Crystal	Symmetry	Case	Theory	Remark	Result
α-alumina	-	W at an interstitial site, total magnetic moment 1 μB for q = +3 and 2 μB for q = +2, metastable configuration at q = +3	r2SCAN	one charge is never the lowest (negative U); the same atoms are lower as another defect; such barriers missed their lab check, and real ones can be far lower	Marcus barrier for hole capture in charge state +2 0.36 eV
OH-terminated amorphous SiO2 (4.1 OH nm⁻²)	-	Br atom (in Br2Ti; bonded to Ti; one of 2 alike) of the adsorbed product of the step O-H* + O-TiBr3* → (O)2TiBr2* + HBr (earlier: TiBr4 binds at O-H and loses Br as HBr), at a coverage of 0.69/nm²	r2SCAN ΔSCF on r2SCAN+rVV10 geometries	its lab check passed, but had no case like this; one small patch, and a learned potential made the glass; the surface is metastable, as it has a lower form; the product may have lower forms	BE(Br 3d5/2) relative to E_vac of the surface prior to adsorption (single-line experimental calibration) 75.18 eV
BaTiO3/BaSnO3 superlattice (perovskite structure, (111) orientation)	-	1 and 1 cation planes in turn, stress-free, space group Fm-3m	r2SCAN+rVV10	not checked against measurements	CN_eff(Sn) 6; maximum displacement of tin atoms from their ideal sites 0.00 Å; mean bond distance around Ti 1.977 Å; minimum first-shell bond length R_min of Ti 1.977 Å; CN_eff(Ti) 6; maximum displacement of titanium atoms from their ideal sites 0.00 Å
(-111) face of monoclinic-phase HfO2 hydroxylated to 2.3 terminal and 2.3 bridging OH nm⁻² with 2.3 coadsorbed H2O nm⁻²	-	N atom (in C12H33HfN4; bonded to 2 C and Hf, and to Hf of the surface) of reacted Hf(NEtMe)4 (turned into C12H33HfN4 (with H from the slab, on Hf and O)), at a coverage of 0.76/nm²	r2SCAN ΔSCF on r2SCAN+rVV10 geometries	its lab check passed, but had no case like this; other products may be lower	BE(N 1s) relative to E_vac of the surface prior to adsorption (single-line experimental calibration) 402.60 eV
Cl substituting for Cu at the Σ5 (210)[001] symmetric tilt grain boundary in fcc Cu	-	one Cl atom per 0.14 nm² of boundary, pulled along its normal at 0 K with the lateral lattice held, 30-site bicrystal 3.6 Å across at its narrowest with boundaries 12 Å apart, strain counted from the clean bicrystal's length, tension positive	r2SCAN	-	normal stress under 0% tensile strain -11.5 GPa; normal stress under 3% tensile strain -8.4 GPa; normal stress under 6% tensile strain -5.8 GPa; normal stress under 9% tensile strain -2.9 GPa; normal stress under 12% tensile strain -2.0 GPa; normal stress under 15% tensile strain 1.2 GPa
clean Co(0001)	-	Ga atom (bonded to 3 C, and to 3 Co of the surface) of intact adsorbed GaMe3, at a coverage of 1.19/nm²	RPBE ΔSCF on r2SCAN+rVV10 geometries	its lab check passed, but had no case like this; its calibration, in a metal, may not carry over; at best metastable, as a reacted form is lower	Ga 2p3/2 binding energy (referenced to the Fermi level, calibrated to one measured line) 1115.72 eV
wurtzite AlN(0001) thin film sandwiched between WSi2(110) electrodes under short-circuit conditions	-	8 cation planes thick, tetragonal WSi2 strained to fit the film, abrupt single-domain model, polarized from bottom to top, with one N moved from the film's outermost layer into the electrode at the top interface, one per 75 Å², neutral cell, planes counted from the interface that the polarization points away from	r2SCAN+rVV10	not checked against measurements; an electrode reconstructed	change in band position relative to the Fermi level in cation plane 1 on introducing the defect 0.02 eV; change in band position relative to the Fermi level in cation plane 2 on introducing the defect 0.01 eV; change in band position relative to the Fermi level in cation plane 3 on introducing the defect -0.01 eV; change in band position relative to the Fermi level in cation plane 4 on introducing the defect -0.02 eV; change in band position relative to the Fermi level in cation plane 5 on introducing the defect -0.04 eV; change in band position relative to the Fermi level in cation plane 6 on introducing the defect -0.06 eV
β-Si3N4(0001) with 6.0 NH2 and 6.0 NH per nm²	-	C atom (in a molecule with no bond to the surface; bonded to 2 H and 2 C) of intact adsorbed (2,4-dimethylpentadienyl)(ethylcyclopentadienyl)ruthenium, coverage 0.67 per nm²	HSE06 ΔSCF on r2SCAN+rVV10 geometries	its lab check passed, but had no case like this	BE(C 1s) relative to E_vac of the surface prior to adsorption (single-line experimental calibration) 289.84 eV
single Re atom on S-deficient freestanding monolayer 1T-ZrS2, with a closest pair of S atoms removed from the top and bottom surfaces	-	at the site where it adsorbs	r2SCAN+rVV10	-	Bader partial charge of rhenium -0.26 e; Hirshfeld magnetic moment of Re 0.08 μ_B; total spin moment M_tot 1 μ_B; minimum Re–S separation 2.46 Å; minimum Re–Zr separation 2.52 Å
Si(111), with one OH on each top Si atom	-	ordered monolayer of the silanetriol C4H12O3Si (O-H* + R-Si(OH)3 → O-Si(OH)2R* + H2O, R = butyl), 3.13 molecules per square nanometre, with 2 in the computational cell	optB88-vdW on rev-vdW-DF2 geometries	this kind of calculation missed its lab check; such changes were mostly too negative; the silanes aren't cross-linked	change in work function after coating, taken as the vacuum-level step with band bending neglected 0.73 eV
an O vacancy with added Se near the interface of amorphous SiO2 on amorphous InGaZnO4	-	0.8 Å into the amorphous InGaZnO4 from interface 1	HISS	one site in one model; a metastable level in HSE06; the same calculation in HSE06 missed its lab check	(+1/0) charge transition level above the VBM of amorphous InGaZnO4 2.24 eV
TiAl3	I4/mmm	Ir migration by the vacancy mechanism, starting from Ir on Al's site and a vacancy of Al, whose lowest pair has Ir moved to Ti's site	optB86b-vdW on r2SCAN geometries	not checked against measurements; activation energies built on it missed their lab check	barrier to migration parallel to the (001) plane 1.34 eV; upper bound on the migration barrier for three-dimensional diffusion 1.90 eV; energy of the highest solute–vacancy exchange transition state above the lowest-energy solute–vacancy pair 1.34 eV